r2SCAN with HSE06 band edges run on rutile SnO2 (space group P42/mnm), Ir on Sn's site (remark: spin-orbit coupling matters here, and is left out; less sure for a partly filled d or f shell; a charge may not be stable; the carriers may be the host's own; the host's gap may be too narrow) finished: transition level above valence band (+3/+2) = 0.08 eV, transition level below conduction band (+3/+2) = 2.77 eV
transition-state theory on HSE06-D3(BJ)//r2SCAN+rVV10 run on β-Si3N4(0001) with 6.0 OH and 6.0 NH per nm², reaction O-H* + Ru(EtCp)(NC4H4) → O-Ru(EtCp)* + pyrrole (Ru(EtCp)(NC4H4) = (ethylcyclopentadienyl)(pyrrolyl)ruthenium), 1.50 nm² cell, gas at 10 Pa (remark: r2SCAN+rVV10 missed its lab check on sticking probabilities; the slab has a lower form) finished: log10 of the net rate per site in s⁻¹, ignoring competing reactions (150 °C) = -6.9, log10 of the net rate per site in s⁻¹, ignoring competing reactions (250 °C) = -4.9, log10 of the net rate per site in s⁻¹, ignoring competing reactions (350 °C) = -3.7, log10 of the net rate per site in s⁻¹, ignoring competing reactions (450 °C) = -3.1
r2SCAN with HSE06 band edges run on tetragonal Zn₂SnO₄ (space group #91), Gd-for-Zn substitution (GdZn), on the 4c site with 4 O neighbours at a mean 1.99 Å (remark: a further charge may be stable; this method missed its lab check) finished: highest stable charge = 1 e, lowest stable charge = 0.00 e
HSE06 run on diamond cubic Si (space group #227), substitutional Al complexed with Cr at an interstitial site (Al_Si–Crᵢ), charge +1, spin 2, about Cs symmetry, nucleus: Al with 4 Si at 2.36 to 2.55 Å and 1 Cr at 2.48 Å, part of the defect, 2.48 Å from the atom with the most spin (remark: the isotropic part lacks core polarization) finished: isotropic ²⁷Al hyperfine coupling a = -11.1 MHz, axial ²⁷Al hyperfine coupling b (A∥ = a + 2b) = -2.89 MHz
PBEsol + defect scattering theory run on PtAl (space group P213), off-center O on Pt's site (remark: not checked against measurements; only the initial slope, as a whole at.% may add far less) finished: residual resistivity in the dilute limit = 187 μΩ cm per at.%
HSE06 on r2SCAN geometries run on indium zinc oxide (amorphous, 1 In per 1 Zn), In atom (bonded to 6 O at 2.04 to 2.49 Å), defect-free, quenched sample 4 (remark: such values missed their lab check, which had only other elements; a learned potential made the glass) finished: quadrupole coupling C_Q of ¹¹⁵In = -368 MHz
PBEsol ΔSCF on r2SCAN+rVV10 geometries run on clean C54-TiSi₂(001), C atom (in C4F3; bonded to F and 2 C) of reacted hexafluorobutadiene (split into C4F3 (on Si and Ti) and 3 × F (on Ti)), coverage 0.64 per nm² (remark: not checked against measurements; the thin slab distorts; the surface is metastable, as it has a lower form; other products may be lower) finished: core-level C 1s binding-energy shift (relative to C bonded to 2 C and F in gaseous C4F6, after adding the adsorbate-free surface's work function) = -4.09 eV
LC-ωPBE-D3(BJ)/SMD//B3LYP-D4 run on aqueous-phase scission of the indium–nitrogen bond in In(OH)F(H₂O)-NHIn(OH)₂(H₂O) (a molecular model for InN) by the OH⁻ ion, 3 further explicit waters, etchant at 1 mol/L, hydrolysis (remark: this method missed its lab check; the metal has fewer neighbors than in many solids, so may react far more easily than its film; the metal may hold too few waters; ωB97M-V's barriers on metals are below measured ones; forms with a further bridge, which can be much lower, were left out) finished: Gibbs energy barrier at 25 °C (largest rise from the reactants or any minimum reached first) = 63.2 kJ/mol, log10 of the Eyring rate per bond in s⁻¹ (25 °C, 1 mol/L of etchant) = 1.7
r2SCAN-D4/SMD//B3LYP-D4 with no outer waters run on aqueous conversion of [Ti(C5H7O2)(OH)3(H2O)] (distorted octahedral, singlet, ligand bound by 2 carbonyl O) to [Ti(C5H7O2)(OH)3] (trigonal bipyramidal, singlet, ligand bound by 2 carbonyl O), balanced by liquid water; ligand, in any protonation state: acetylacetonate (remark: not checked against measurements) finished: standard Gibbs energy change at 25 °C = 5.4 kJ/mol
RPBE on r2SCAN+rVV10 geometries run on one W atom on an unsupported 1H-MoS₂ monolayer in which a single Mo is replaced with Nb (remark: the same calculation in r2SCAN+rVV10 missed its lab check; a lower state that displaces an atom of the sheet isn't counted) finished: binding energy (at its deepest site, against the free atom, positive if bound) = 3.48 eV, energy relative to an adatom on the pristine sheet (at its deepest site) = -2.17 eV
vdW-DF2 run on atomic Cl adsorbed on Mo(110), with half a layer of O in threefold hollows (2×1), coverage 0.89 per nm² (remark: not checked against measurements) finished: adsorption energy (negative if bound) = -3.25 eV, adsorption energy (against half a free Cl2 molecule) = -2.11 eV
HSE06 ΔSCF on r2SCAN geometries run on beta-Ga2O3 (space group C2/m), interstitial Li, charge +1, atom: Li with 4 O at 1.75 to 2.24 Å and 4 Ga at 2.30 to 2.61 Å, part of the defect (remark: such values missed their lab check, which had only other elements) finished: core-level Li 1s binding-energy shift (relative to Li on Ga's site at charge -2) = 2.19 eV
HSE06 on r2SCAN geometries run on low-density amorphous InGaZnO₄ (5.53 g/cm³), O atom (bonded to 2 In and 1 Ga; 2.83 Å from the defect) at an O vacancy holding two H (charge +2; as one H on metal and a hydroxyl; the missing O was bonded to 3 In and 1 Ga; nearest metals Ga at 1.9 Å, In at 2.3 Å, In at 2.4 Å, In at 2.6 Å and In at 3.5 Å) (remark: such values missed their lab check; a learned potential made the glass; includes a lasting rearrangement of the glass; the sign means little, as η is near 1) finished: quadrupole coupling C_Q of ¹⁷O = 4.63 MHz
RPBE//rev-vdW-DF2 run on elementary step CoH(PF₃)₄* + H* → Co(PF₃)₄* + H₂* on Co/Si-terminated CoSi(100) finished: activation barrier from the separately adsorbed reactants = 0.11 eV
r2SCAN run on cubic Al₃Sc (space group #221), freestanding [110]-oriented nanowire, 1.55 nm in diameter,, 64 atoms per repeat, as Al48Sc16 finished: mean change in bond length on relaxing from the ideal cut = -0.2 %, largest distance between nuclei across the wire = 14.7 Å
optB88-vdW//r2SCAN+rVV10 run on W(110) (clean surface), reaction MoO2Cl2 → MoO2Cl* + Cl* at a full inhibitor layer of 3-hexyne (bound by hexyne → C6H9* + ½ H2; 3.4 per nm²), less one molecule per cell,, 1.48 nm² cell (remark: not checked against measurements; an unconfirmed saddle) finished: transition-state energy (relative to the separated reactants) = -3.99 eV, activation barrier (from the adsorbed state) = 0.32 eV
CCSD(T)//ωB97X-D3(BJ) run on gaseous ZrBr4, name: zirconium tetrabromide finished: vertical ionization energy = 10.84 eV
rev-vdW-DF2 run on a single Ir adatom on bare GaN(10-10), unreacted with the surface (remark: the same calculation in r2SCAN+rVV10 missed its lab check) finished: binding energy against the free atom (positive if bound) = 3.96 eV
HSE06 run on cubic C (space group #227), Fe at an interstitial site (Feᵢ), charge -2 (remark: from a small supercell, whose images affect the defect strongly) finished: distance from Fe to C (the 7th nearest C) = 1.85 Å, stretching force constant between Fe and C (the 7th nearest C) = 18.1 eV/Å²
r2SCAN-D4//ωB97X-D3(BJ) run on I-atom loss on electron ionization of gaseous CFBrI (products: CFBr⁺ + I + 2 e⁻) (remark: not checked against measurements) finished: thermochemical threshold energy at 0 K = 11.14 eV
ωB97M-V//ωB97X-D3(BJ) run on gaseous PH(NEt2), name: (diethylamido)hydridophosphorus (remark: not checked against measurements) finished: adiabatic ionization energy = 6.44 eV
r2SCAN+rVV10//rev-vdW-DF2 run on tetragonal ZnI₂ (space group #142) (remark: not checked against measurements) finished: harmonic enthalpy of formation at 298 K (from solid Zn and I2 gas at 1 bar) = -0.929 eV/atom
optB88-vdW//r2SCAN+rVV10 run on Cu(111) (clean surface), reaction [C2H3O2]* + AlMe3 → Me* + [C2H3O2]AlMe2* (AlMe3 = trimethylaluminium) at a full inhibitor layer of acetic acid (bound by AcOH → C2H3O2* + ½ H2; 6.7 per nm²), 1.48 nm² cell (remark: not checked against measurements; the top may be a constrained point on the way into the layer) finished: transition-state energy (relative to the separated reactants) = -0.04 eV
rev-vdW-DF2 run on otherwise H-covered Ge(001)-2×1, band of the Ge-H stretch of GeH bonded to two Ge (one mode per cell) at the reacting site after the step GeH3* → GeH* + H2(g) (at the two atoms of one dimer (Ge-GeH3 and Ge-H)), 2.6 nm² cell (remark: the product may have lower forms) finished: mean length of the stretching bonds = 1.624 Å